Calculated properties

formula & theory & remark & H₂O adsorption energy minus NH₃ adsorption energy with the r2SCAN meta-GGA functional [eV] \\
\hline
C15 Mo₂Zr & r2SCAN & +0.00 eV and +0.10 eV on other faces & 0.24 \\